Computed values

otherwise clean GaN(11-20), reaction NH3(g) + CH3* → NH2* + CH4(g) (exchange with a surface group; the molecule's H atom bonds to the surface group's C atom, and the rest of the molecule stays on the surface) at a surface Ga atom, a neighbouring N bears H, 1.14 nm² cell by r2SCAN+rVV10 (remark: the saddle covers only part of the step) -> Bader charge of the reacting Ga atom at the transition state 1.65 e, Bader charge of the reacting C atom at the transition state -0.47 e, Bader charge of the reacting N atom at the transition state -1.21 e, Bader charge of the reacting H atom at the transition state 0.35 e
MeOH adsorbed on bare α-quartz SiO2(0001), closed by siloxane bridges, adsorbed as the whole molecule, 0.70 per square nanometre by ωB97M-V//r2SCAN+rVV10 (remark: not checked against measurements) -> adsorption energy (negative if bound) -0.28 eV